RbAuBr2Cl (C2/m) was studied in r2SCAN+rVV10, where its electron density of states mass equals 0.90 m_e, its effective density of conduction states at 300 K equals 2.1e+19 per cm³, its distance to the next conduction band equals 3.21 eV, its hole mass equals 0.27 m_e, its hole density of states mass equals 0.69 m_e and its effective density of valence states at 300 K equals 1.4e+19 per cm³.
Within HSE, BaPH (R3m) is found to have a calculated least direct gap of 1.97 eV and a calculated band gap with spin-orbit coupling of 1.47 eV.